First-principles data

r²SCAN gives the (41-51) twin boundary in WC-type MoP (remark: not checked against measurements) a grain-boundary energy, γGB of 1.916 J/m2 and a grain boundary excess volume per unit area of 0.19 angstrom. ωB97M-V/SMD//B3LYP-D4 predicts that the first transition state in the aqueous cleavage of the Si-Cl bond of Si(OSiH3)(OH)2-Cl (a cluster model of SiO2 with leftover Cl) by water (helped by HF) (3 further explicit waters, etchant at 1 mol/L, associative path; at this point: Si-O forms and H transfer) has a Wiberg bond index of the Si–Cl bond to the leaving group of 0.72, an intrinsic atomic orbital (IAO) charge on the Si center of 1.76 e, an IAO charge q(Cl) of the leaving atom of -0.45 e and a Wiberg bond index of the forming Si–O bond of 0.18. PBE0-D3(BJ) on r2SCAN+rVV10 geometries predicts that the reaction Si-O + H2 → Si-H + H-O of one molecule with one Si-O bond in H-free amorphous silicon oxycarbide with 9 at.% C (Si42C10O64 model) (one site chosen for a low-lying TS, d(Si–O) = 1.67 Å, ∠Si–O–Si = 158°, 4 O on the attacked Si, 2 Si on the leaving O) (remark: the glass is a bond-switching model) has a calculated electronic gap of the cell at k = 0 before the gas molecule enters of 6.71 eV, a calculated cell bandgap at the Γ point with the molecule adjacent, prior to reaction of 6.72 eV, a calculated electronic gap of the cell at k = 0 in the transition state (TS) of 6.78 eV and a calculated zone-centre energy gap of the cell at the product geometry of 6.83 eV. transition-state theory on optB88-vdW//r2SCAN+rVV10 gives tricarbonyl(trimethylenemethane)ruthenium adsorbed on a full inhibitor layer of benzaldehyde (bound by benzaldehyde → C7H5O* + ½ H2; 2.5 per nm²) on clean Ru(0001) (1.57 nm² supercell) (remark: not checked against measurements; with estimated vibrations) an Arrhenius desorption activation energy of the intact molecule at 250 °C of 0.74 eV, a log10(k_des/s⁻¹) for molecular desorption at 150 °C of 8.7, a log10(k_des/s⁻¹) for molecular desorption at 250 °C of 10.4 and a log10(k_des/s⁻¹) for molecular desorption at 350 °C of 11.5. PBE0-D3(BJ)//ωB97X-D3(BJ) predicts that the encounter complex in the gas-phase silyl-transfer reaction between TaF5 and SiH2Cl2 yielding Ta(SiHCl2)F4 and HF (singlet state) (remark: not checked against measurements) has an enthalpy minus the summed enthalpies of the isolated reactants, all at 298 K of -25.2 kJ mol⁻¹. a mean-field microkinetic model on RPBE//rev-vdW-DF2 (worse than guessing on published processes) predicts that thermal ALD of Rh on Rh(111) from RhH(PF3)4, then O2 (doses: 10 Pa for 2 s then 100 Pa for 10 s, with 5 s purges) (remark: this model missed its lab check; etching; that may be false, as this functional puts deposition too far uphill; the outcome rests on a by-product's vapour pressure, which is very unsure; etching may be this functional's error) has a net Rh growth per cycle at 400 °C of -1.5 atoms/nm². RPBE//rev-vdW-DF2 predicts that Ir(CH2CCH2)* → Ir* + CH2CCH2* on the Ir(211) surface (remark: this method puts whole depositions too far uphill) has a reaction energy with each species adsorbed separately of 0.11 eV. r2SCAN with semicore states predicts that an O atom (bonded to 3 In and 1 Zn at 1.94 to 2.22 Å) in amorphous In-Ga-Zn-O (In:Ga:Zn = 5:1:3) (non-defective cell, melt-quench realization 3) (remark: such values missed their lab check; a learned potential made the glass) has a ¹⁷O QCC (C_Q) of 2.76 MHz. r2SCAN with half a core hole gives an O atom (neighbours In at 2.11 Å (which has 5 O), In at 2.14 Å (6 O), In at 2.17 Å (5 O), In at 2.23 Å (5 O)) in amorphous InGaZnO4 with a low mass density of 4.75 g cm⁻³ (quenched configuration 3, free of defects, after an energy-lowering rearrangement, broadening width 1 eV, measured ZnO peak used as the energy calibration standard) (remark: not checked against measurements; a learned potential made the glass) a cross section at the 1st of 2 maxima in the O K-edge NEXAFS spectrum of 0.94 Mb and an O K-edge XAS intensity at the top of peak 2 of 2 (as a cross section) of 1.07 Mb. PBEsol (partly with r2SCAN force constants) + T-matrix and Boltzmann transport predicts that a Mo interstitial defect in c-Si (uncharged defects at 1E20/cm3, 300 K, relaxation-time approx.) (remark: the same calculation in r2SCAN missed its lab check; from a small supercell, whose images affect the defect strongly) has a frequency below which phonons carry 50% of the heat of 1.3 THz and a Λph at 50% cumulative κph of 1400 nm. rev-vdW-DF2 predicts that HCl on Si-terminated C54 TiSi2(111) with 10.3 preadsorbed Cl atoms per nm² (surface cell area 1.36 nm²) (remark: the surface itself rearranges; the layer rearranges into a lower form than its reference; an adsorbed state may be short-lived; the layer has a lower arrangement that the search missed; may include a further rebuilding of the surface) has a length of the Cl–H bond in the adsorbed state of 1.30 angstrom. PBE0-D3(BJ) predicts that the gas-phase reaction TaF4(NHtBu) → TaF4(NH2) + Me2C=CH2 (remark: not checked against measurements) has an enthalpy change of the reaction at 298 K of 71.0 kJ mol⁻¹ and a reaction entropy at 298 K and 1 bar of 180 J/(mol K). transition-state theory on r2SCAN+rVV10 gives the reaction C5HF6O2* + H* → Hhfac at a full inhibitor layer of hexafluoroacetylacetone (enol) (bound by Hhfac + NH2* → C5HO2F6* + NH3; 1.7 per nm²) on a-Si3N4 with an areal density of 4.3 per nm² for NH2 and 4.3 per nm² for NH (1.16 nm² supercell) (remark: this method missed its lab check on layers' densities and losses; its edge-sharing tetrahedra may be unusually reactive; one patch of a glass that a learned potential made; the slab has a lower form) a log10 of the net rate per site in s⁻¹ at 150 °C, ignoring competing reactions of -31.8, a log10 of the net rate per site in s⁻¹ at 250 °C, ignoring competing reactions of -23.1, a log10 of the net rate per site in s⁻¹ at 350 °C, ignoring competing reactions of -17.3 and a log10 of the net rate per site in s⁻¹ at 450 °C, ignoring competing reactions of -13.1. r2SCAN+rVV10 predicts that the removal of one surface atom as Cu(g) on copper (110) surface, bare before adsorption, with 8.4 × 10¹⁴ Cl atoms/cm² adsorbed (0.72 nm² surface cell) (remark: not checked against measurements; an upper bound) has a removal energy at the easiest site found, with any ligands taken from the surface of 4.26 eV. r²SCAN gives O interstitial in amorphous In-Ga-Zn-O (In:Ga:Zn = 3:1:2) (charge -1, with O bonded to In at 2.26 Å, In at 2.30 Å) (remark: a learned potential made the glass; a lower form of another sort isn't counted; the holes would rather be in the valence band) an atoms-in-molecules (AIM) charge on that oxygen atom of -0.92 e. PBEsol on HSE06 geometries predicts that a substitutional P impurity at the O site in zincite (ZnO) (charge 0, spin 1/2, about C1 symmetry, nucleus: P with 4 Zn at 2.26 to 2.29 Å, part of the defect and with the most spin) (remark: the isotropic part lacks core polarization; in a test radical the isotropic part was over 25% off the all-electron value) has an isotropic component of the phosphorus-31 hyperfine tensor of 73.1 MHz and an axial hyperfine parameter b of phosphorus-31 (with A∥ = a + 2b) of 173 MHz. PBEsol + dilute-defect thermodynamics predicts that a Cu self-interstitial in AlCu3 (Pmmn, No. 59) (open-site interstitial, not a dumbbell, lowest such configuration found, a < b) (remark: not checked against measurements) has an effective defect formation energy E_f,eff from the local Arrhenius slope of concentration at 300 °C, stoichiometric compound of 3.23 eV, an Arrhenius formation energy at 300 °C in Al-rich material (0.2 at.% excess Al) of 3.32 eV and an Arrhenius formation energy at 300 °C in Cu-rich material (0.2 at.% excess Cu) of 3.13 eV. r²SCAN gives a substitutional Co impurity at the Al site in NbAl3 (I4/mmm, No. 139) (Al 2b site, D0_22 structure) (remark: not checked against measurements) a defect formation energy relative to the lowest-energy Co site at the Al-rich limit where a native defect becomes spontaneous of 2.25 eV, a defect formation energy relative to the lowest-energy Co site at the Nb-rich limit where a native defect becomes spontaneous of 0.15 eV and a formation energy above that of the most favorable Co site, for chemical potentials at the middle of their allowed range of 0.15 eV. LAK on r2SCAN+rVV10 geometries gives 2H-MoSe2 (P63/mmc) with Ta on 3.12% of the Mo sites (5.0×10²⁰ cm⁻³) (bulk layered crystal, periodic array of neutral dopants, at the undoped r2SCAN+rVV10 lattice, no spin-orbit coupling) (remark: not checked against measurements) a Fermi level depth below the valence band maximum (undoped host, rigid-band approximation, same hole concentration) of 0.244 eV and a DOS at the Fermi level in the rigid-band approximation (undoped host, same hole density) of 3.2e+21 per eV per cm³. r2SCAN+rVV10 predicts that the reaction Al* + 3 F* + 2 HNMe2(g) → Al vacancy + AlF(NMe2)2(g) + 2 HF(g) at a top Al atom (originally bonded to 3 O and 3 F) on fluorinated α-Al2O3(0001) with 15.3×10¹⁴ F/cm² (1.37 nm² surface cell) (remark: this method missed its lab check on which materials etch) has a ΔE_rxn per atom removed (overall reaction) of 6.87 eV. optB88-vdW//rev-vdW-DF2 gives the reaction SiH4* + F* → SiH3* + HF* on Si-terminated PtSi(011) (axes b < a < c) (remark: the same calculation in rev-vdW-DF2 missed its lab check) an E_act vs. separately adsorbed reactants of 2.02 eV. rev-vdW-DF2 on r2SCAN+rVV10 geometries predicts that the reaction Si-O + HCl → Si-Cl + H-O of one molecule with one Si-O bond in porous organosilica glass (SiCOH) with Me/Si = 2/3 (simulation cell: Si27C18O45H54) (scission of one 1.63 Å bond chosen for its low-lying transition state, with 3 O and 1 C around the attacked silicon and 2 Si subtending 144° at the leaving oxygen) (remark: not checked against measurements; the glass is a bond-switching model) has an E(pre-reaction complex) − E(empty glass) − E(free molecule) of -0.32 eV. transition-state theory on HSE06-D3(BJ)//r2SCAN+rVV10 predicts that the reaction H(g) + NH2* → NH* + H2(g) (abstraction by a radical) at a surface Si atom on otherwise H-covered 4H-SiC(11-20) (with an H-terminated C neighbour, 1.07 nm² supercell) (remark: r2SCAN+rVV10 missed its lab check on barriers) has a log10 of the reaction rate per free site in s⁻¹ from the gas at 1 Torr and 1100 °C of 3.3, a log10 of the reaction rate per free site in s⁻¹ from the gas at 1 Torr and 1350 °C of 3.6 and a log10 of the reaction rate per free site in s⁻¹ from the gas at 1 Torr and 1600 °C of 3.8. RPBE//rev-vdW-DF2 gives the reaction SiBr2I2* → SiBrI2* + Br* on Si-terminated TaSi2(10-12) (remark: the path may rise further; only an estimate, as no saddle converged; further bonds break past the saddle; the reactant is unbound in this method, so this means little) an activation barrier relative to the adsorbed reactant of 0.26 eV. r2SCAN-D4//ωB97X-D3(BJ) predicts that the gas-phase dipolar dissociation e⁻ + TiF4(OH2) → TiF4⁻ + H2O⁺ + e⁻ (remark: not checked against measurements) has a thermochemical threshold Eth(0 K) of 11.70 eV. r2SCAN+rVV10 predicts that the reaction O-GaMe2* → O-Ga(CH2)* + CH4 (hydrogen transfer between ligands; following O-H* + GaMe3 → O-GaMe2* + CH4; the grafted Ga is bonded to one O and one OH of the surface) on α-cristobalite SiO2(101) with 4.9 single silanols per nm² (1.63 nm² cell) (remark: not checked against measurements; a lower path may exist; other bonds change too) has a reverse barrier from the adsorbed products of 4.16 eV. detailed balance with unit sticking on rev-vdW-DF2 predicts that adsorbed AlH3 on the Al-terminated γ-TiAl(110) surface (remark: this method missed its lab check on binding energies) has a common logarithm of the desorption rate coefficient k_des in s⁻¹ at 200 °C of -4.6, a common logarithm of the desorption rate coefficient k_des in s⁻¹ at 300 °C of -0.9 and a common logarithm of the desorption rate coefficient k_des in s⁻¹ at 400 °C of 1.6. ωB97X-D3(BJ) gives gaseous RuCpCl(CO)2⁻ (doublet, anion of: dicarbonylchloro(cyclopentadienyl)ruthenium) a net Hirshfeld charge on the Ru atom of 0.28 e, a Hirshfeld charge on the Cp ligand of -0.35 e, a net Hirshfeld charge on the Cl atom of -0.56 e, a net charge on each carbonyl ligand from Hirshfeld population analysis of -0.19 e, a Ru Hirshfeld spin population of 0.68 and a Hirshfeld ρ_spin(Cp) of 0.14. HSE06 on r2SCAN+rVV10 geometries gives substitutionally doped 2H-MoS2 (P63/mmc, P on S, site fraction 6.25%, N_P = 2.3×10²¹ cm⁻³) (ordered uncharged dopants in a bulk layered crystal, r2SCAN+rVV10-optimized lattice of the undoped material, spin-orbit effects ignored) (remark: not checked against measurements) an EV − EF (undoped host with the same number of holes in jellium) of 0.745 eV. optB88-vdW//rev-vdW-DF2 gives the reaction SiN(C(CH3)(NCH3))(CH3)* → Me-amd* + Si* on Si-terminated IrSi(011) (axes b < a < c) (Me-amd: N,N'-dimethylacetamidinate) (remark: not checked against measurements) a reaction energy with each species adsorbed separately of 0.33 eV. transition-state theory with Eckart tunneling on ωB97M-V//ωB97X-D3(BJ) gives the gas-phase reaction CH3CH2OH + Si(OH)3(Si(OH)3) → SiH(OH)3 + Si(OH)3(OCH2CH3) (second reactant: a molecular model of an oxygen vacancy, which is an Si-Si bond; surface modeled: silica) (remark: not checked against measurements) a log10(k∞/k_coll) at 100 °C of -19.6, a log10(k∞/k_coll) at 200 °C of -16.9, a log10(k∞/k_coll) at 300 °C of -15.1 and a log10(k∞/k_coll) at 400 °C of -13.9. r2SCAN+rVV10 gives SrTiO3 perovskite with 2 In on Ti sites and 1 oxygen vacancy per 8 f.u. (minimum-energy configuration among those examined, symmetry P1, at zero applied stress) (remark: not checked against measurements) a Δr_max(O) from the ideal site of 0.72 angstrom.